DFT results

the gas-phase reaction Ti(hmds)(OMe)3 → Ti(OMe)3 + hmds, hmds: bis(trimethylsilyl)amido / a collision-limit estimate on r2SCAN-D4//PBE0-D3(BJ) (remark: not checked against measurements) / log₁₀ of the upper-bound high-pressure-limit rate coefficient in s⁻¹ at 200 °C -19.2 / log₁₀ of the upper-bound high-pressure-limit rate coefficient in s⁻¹ at 300 °C -12.0 / log₁₀ of the upper-bound high-pressure-limit rate coefficient in s⁻¹ at 400 °C -7.0
beta-Ga2O3 in C2/m, interstitial O, net spin 0 μB at charge 0 and 1 μB at charge -1, in a metastable form at charge 0 / HSE06 hybrid DFT (remark: one charge is never the lowest (negative U); one vibration describes it poorly; the host also self-traps holes; from an extrapolated curve; such barriers missed their lab check, and real ones can be far lower) / Marcus barrier for hole capture in charge state -1 0.00 eV
aqueous cleavage of the Si-B bond of Si(OH)3-BH3⁻ (a cluster model of boron-doped silicon) by F⁻, dissociative reaction path, 1 M etchant, 3 added explicit waters / ωB97M-V/SMD//B3LYP-D4 (remark: this method missed its lab check; continuum solvation is poor at so high a charge) / G<sub>rel</sub> of the product complex (25 °C, reference: infinitely separated reactants) -69.7 kJ mol⁻¹
reaction Rh(CH<sub>2</sub>CHCH<sub>2</sub>)(CO)<sub>2</sub>* → Rh(CH<sub>2</sub>CCH<sub>2</sub>)(CO)<sub>2</sub>* + H* on Si-terminated MnP-type RhSi(011) (axes b < a < c) precovered with 7.6 I per nm², supercell area of 1.58 nm² / harmonic transition-state theory on RPBE//rev-vdW-DF2 (remark: an adsorbed state may be short-lived; may be too fast, as any rise to the separated fragments isn't counted; the reactant is unbound in this method, so this means little) / log10(k<sub>f</sub>/s⁻¹) at 200 °C -19.5 / log10(k<sub>f</sub>/s⁻¹) at 300 °C -13.8 / log10(k<sub>f</sub>/s⁻¹) at 400 °C -9.8
amorphous In-Zn oxide (In:Zn = 1:5), O atom (bonded to 1 In and 3 Zn; 3.51 Å from the defect) at an O vacancy holding one H (charge +1; as H on metal; the missing O was bonded to 2 In and 1 Zn; nearest metals Zn at 2.0 Å, In at 2.1 Å, In at 2.5 Å, Zn at 2.8 Å and Zn at 3.2 Å) / HSE06 on r2SCAN geometries (remark: such values missed their lab check; a learned potential made the glass) / ¹⁷O QCC (C_Q) -2.53 MHz
single interstitial Mo atom in a-ZrO<sub>2</sub>, charge q = 0, average of all cells / r2SCAN meta-GGA (remark: a learned potential made the glass; an electronic state is unsure) / Bader net charge q<sub>B</sub> of Mo at the top of the migration barrier 0.99 e / total magnetisation at the diffusion saddle point 0.7 Bohr magnetons / first-neighbor distance of Mo at the saddle point for migration 1.96 angstrom / elastic strain energy of the glass network at the migration transition state 4.04 eV
amorphous In-Ga-Zn oxide (In:Ga:Zn = 1:1:2), H atom (neighbours Ga at 1.66 Å (which has 4 O), In at 2.17 Å (4 O); nearest O at 2.38 and 2.51 Å) at an O vacancy with one H 2.2 Å away (charge 0; as H on metal; the missing O was bonded to 2 Ga and 1 Zn; the metals nearest to the vacant site are Ga at 1.9 Å, Zn at 2.5 Å, Ga at 2.7 Å, Zn at 3.1 Å and Zn at 3.2 Å) / r2SCAN meta-GGA (remark: not checked against measurements; a learned potential made the glass; this form is never the stable one in HSE06) / ¹H a<sub>iso</sub> 17.4 MHz / A<sub>min</sub>(¹H) (hyperfine principal value of smallest magnitude) 15.6 MHz / ¹H A-tensor principal value (middle by absolute value) 15.7 MHz / strongest principal hyperfine coupling to the hydrogen-1 nucleus 21.0 MHz
α-AlF3(11-20), ligand transfer F* + Hhfac → hfac* + HF, which hands hfac to a top Al atom (originally bonded to 5 F), 1.39 nm² cell / r2SCAN+rVV10 / zero-point energy correction to the activation barrier, relative to the adsorbed state -0.06 eV / zero-point correction to the apparent activation barrier, measured from the separated reactants -0.05 eV / zero-point correction to the adsorption energy before reaction 0.01 eV / ΔE<sub>ZPE</sub> for the reaction, from isolated reactants to isolated products -0.09 eV
anionic OH⁻ etching of the In-O bond of the In(OH)<sub>2</sub>(H<sub>2</sub>O)-OSn(OH)<sub>3</sub> cluster (model of an In, Ga, Zn or Sn oxide, e.g. IGZO or ITO) in water, microsolvated by 3 additional H2O, c(etchant) = 1 mol/L, bond hydrolysis / ωB97M-V/C-PCM//B3LYP-D4 (remark: this method missed its lab check; the change with temperature is unreliable; the metal has fewer neighbors than in many solids, so may react far more easily than its film; the metal may hold too few waters; ωB97M-V's barriers on metals are below measured ones; forms with a further bridge, which can be much lower, were left out) / common logarithm of the transition-state theory (TST) rate per bond per second in 1 molar etchant at 80 °C 7.4
AlN, mercury replacing aluminum, charge 0, spin 1/2, about C3v symmetry, nucleus: Al with 4 N at 1.87 to 1.89 Å, 1.89 Å from the atom with the most spin, mean of 3 alike / HSE06 hybrid DFT (remark: the isotropic part lacks core polarization) / smallest-magnitude principal value of the ²⁷Al hyperfine tensor -19.2 MHz / principal ²⁷Al hyperfine coupling of second-largest magnitude -21.0 MHz / largest-magnitude principal value of the ²⁷Al hyperfine tensor -21.3 MHz
GaN, defect pair of scandium replacing gallium and manganese replacing gallium, charge +1, spin 3/2, about Cs symmetry, nucleus: Ga with 4 N at 1.93 to 2.01 Å, 3.2 Å from the atom with the most spin, mean of 2 alike / PBEsol on HSE06 geometries (remark: the isotropic part lacks core polarization) / ⁶⁹Ga isotropic hyperfine coupling 20.8 MHz / anisotropic part (A∥ − a<sub>iso</sub>)/2 of the ⁶⁹Ga hyperfine interaction 1.27 MHz
vapor-phase ligand redistribution GaF<sub>3</sub> + Al(N(CH<sub>3</sub>)<sub>2</sub>)3 → Ga(N(CH<sub>3</sub>)<sub>2</sub>)F<sub>2</sub> + Al(N(CH<sub>3</sub>)<sub>2</sub>)2F / PBE0-D3(BJ)//ωB97X-D3(BJ) (remark: not checked against measurements) / ΔH<sub>rxn</sub> at 298 K -81.6 kJ mol⁻¹
amorphous GeSe network, reaction Ge-Se + H2 → Ge-H + H-Se of one molecule with one Ge-Se bond, final state, r(Ge–Se) = 2.4 Å before reaction, one bond chosen for a low product energy, attacked GeSe_4, leaving SeGe_2, angle to the bond 94° / r2SCAN+rVV10 (remark: a learned potential made the glass) / attacked-Ge Bader charge 1.07 e / partial charge (Bader) on the leaving Se -0.25 e / QTAIM charge of the molecule's attacking H atom -0.26 e / QTAIM charge of the transferred H atom 0.01 e
GaP, interstitial germanium diffusion, path: the lowest for long-range travel, charge 0 / r2SCAN meta-GGA (remark: a rival form or path lies close; not checked against measurements) / ΔP<sub>min</sub>, lowest principal value of the transition-state elastic dipole tensor less the orientational average of the ground-state one (P > 0 for expansion) -7.0 eV / intermediate principal value of the saddle-point elastic dipole tensor relative to the orientation-averaged ground state (positive = expansive) -1.7 eV / max. principal value of the migration dipole tensor, transition state minus orientational average of the ground state (> 0 for expansion) 9.2 eV
intermediate in the aqueous cleavage of the Si-H bond of SiH3-H by F⁻ with NH4⁺, 3 further explicit waters, etchant at 1 mol/L, its parts already together, associative path; at this point: adduct / B3LYP-D4/C-PCM / length of the Si–H bond to the leaving group 1.574 angstrom / new Si–F bond length 1.884 angstrom / new bond–leaving group bond angle 179 °
(In, Gd)-codoped w-AlN with In on 8.33% and Gd on 8.33% of cation sites, cell and ions relaxed to zero stress, single Al<sub>40</sub>In<sub>4</sub>Gd<sub>4</sub>N<sub>48</sub> SQS cell / r2SCAN+rVV10 / average Bader charge of Al 2.49 e / average Bader charge of In 1.54 e / average Bader charge of Gd 1.85 e / average Bader charge of N -2.36 e